Calculated properties

According to r2SCAN+rVV10, the reaction OH* + H* → H2O(g) (recombinative desorption) at an adatom and the nearest rest atom (N-H and Al-OH) on (0001)-oriented AlN with a surface that is 2×2 reconstructed with N adatoms and otherwise covered by adsorbed hydrogen (1.00 nm² cell) (remark: this method missed its lab check on barriers; the saddle may be that of another motion) has an activation energy of 2.85 eV.